At the DFT-LDA level, a Ge_Ga center in Ga2SSi (space group I-42d) (substitution level 1/20) (remark: doubtful: the moment doesn't fit the electron count, so bands are partly filled on this k-mesh) shows a net spin moment of the cell of 0.720 μB and a largest spin moment on one atom of 0.087 μB. At the BLYP+D3(BJ) level, a neutral Ga vacancy (site 6 of 6) in InGa6P7 (space group R3m) (42-atom cell) (remark: doubtful: the moment doesn't fit the electron count, so bands are partly filled on this k-mesh) shows a net spin moment of the cell of 1.665 μB and a largest spin moment on one atom of 0.350 μB. According to r²SCAN, a neutral V_S center in SSe2Sr3 (space group Immm) (simulation box of 30 atoms) has a net spin moment of the cell of 0.002 μB and a largest spin moment on one atom of 0.000 μB. According to r²SCAN, a Mn_Pt center (site 2 of 2) in CoNi4Pt3 (space group P4/mmm) (doped with 8.33% manganese) (remark: doubtful: the cell may not be fully relaxed) has a net spin moment of the cell of 29.18 μB. According to r²SCAN, a neutral V_Li center in LiNaRb2Te2 (space group P-4m2) (simulation box of 24 atoms) has a net spin moment of the cell of 0.999 μB and a largest spin moment on one atom of 0.119 μB. According to rev-vdW-DF2+U, Se substituting for P in Mg2PN3 (space group Cmc21) (1 in 6) has a net spin moment of the cell of 0.999 μB and a largest spin moment on one atom of 0.306 μB. At the vdW-DF2 level, a Br_S center (site 3 of 3) in Mo2S3Se (space group P-6m2) (substitution level 1/18) (remark: doubtful) shows a net spin moment of the cell of 0.245 μB and a largest spin moment on one atom of 0.050 μB. According to mTASK, a Pb_Al center in AlCd2LiSe4 (space group I-4) (substitution level 1/5) has a net spin moment of the cell of 0.981 μB and a largest spin moment on one atom of 0.148 μB. According to r2SCAN+rVV10, a neutral O vacancy (site 4 of 4) in MgCrP2O7 (space group C2) (33-atom cell) has a net spin moment of the cell of 12 μB and a largest spin moment on one atom of 3.347 μB. According to PBE0-1/3, a Ti_Al center (site 3 of 7) in Al7GaSb8 (space group P3m1) (substitution level 1/21) has a net spin moment of the cell of 1 μB and a largest spin moment on one atom of 0.954 μB. At the DFT-LDA level, a neutral V_In center (site 3 of 3) in a sheet of GaIn7Se8 (simulation box of 32 atoms) (remark: doubtful) shows a net spin moment of the cell of 0.333 μB and a largest spin moment on one atom of 0.068 μB. According to SCAN+rVV10, a neutral V_Sr center in B2MnO6Sr (space group R-3) (simulation box of 40 atoms) has a net spin moment of the cell of 9.999 μB and a largest spin moment on one atom of 2.810 μB. According to HISS, S substituting for O in Fe3AuO (space group Cmcm) (1 in 6) has a net spin moment of the cell of 61.9 μB and a largest spin moment on one atom of 3.475 μB. At the mTASK level, a Fe_Pd center in InPd (space group Pm-3m) (doped with 12.5% iron) (remark: doubtful) shows a net spin moment of the cell of 2.579 μB. At the PBEsol0 level, a Zn_In center in BIn2P3 (space group I-4m2) (substitution level 1/10) (remark: doubtful) shows a net spin moment of the cell of 0.250 μB and a largest spin moment on one atom of 0.037 μB. According to r2SCAN+D3(BJ), a Cd_Ga center (site 2 of 4) in Ga4SSe3 (space group P-6m2) (doped with 3.12% cadmium) (remark: doubtful) has a net spin moment of the cell of 0.125 μB and a largest spin moment on one atom of 0.015 μB. At the r²SCAN level, Bi substituting for Si in Ag2FeSiS4 (space group Pc) (1 in 4) shows a net spin moment of the cell of 17 μB and a largest spin moment on one atom of 3.498 μB. According to rVV10, a neutral V_In center (site 1 of 7) in GaIn7Se5Te3 (space group P3m1) (simulation box of 48 atoms) (remark: doubtful) has a net spin moment of the cell of 0.331 μB and a largest spin moment on one atom of 0.034 μB. At the r²SCAN level, a Hf_Y center in La2Lu2O9Y2 (space group P-3m1) (substitution level 1/6) (remark: doubtful: two programs disagree under PBEsol) shows a net spin moment of the cell of 1 μB. At the HSE level, a Sc_Sr center in MgSiSr (space group Pnma) (substitution level 1/16) (remark: doubtful) shows a net spin moment of the cell of 1 μB. According to HLE16, a Se_Cl center (site 2 of 3) in Cl3Rb (space group P-1) (substitution level 1/18) has a net spin moment of the cell of 1.002 μB and a largest spin moment on one atom of 0.588 μB. According to r²SCAN, a neutral V_S center (site 2 of 2) in MnS6Y2Zr (space group R3) (simulation box of 30 atoms) (remark: doubtful: the moment doesn't fit the electron count, so bands are partly filled on this k-mesh) has a net spin moment of the cell of 14.27 μB and a largest spin moment on one atom of 4.411 μB. At the DFT-LDA level, a Bi_Ti center in orthorhombic calcium titanium trioxide (substitution level 1/8) (remark: doubtful) shows a net spin moment of the cell of 0.005 μB and a largest spin moment on one atom of 0.000 μB. According to GGA-PBEsol, a neutral Ca_i center in CaFeO6Te (space group P312) (simulation box of 27 atoms) has a net spin moment of the cell of 4 μB and a largest spin moment on one atom of 1.161 μB.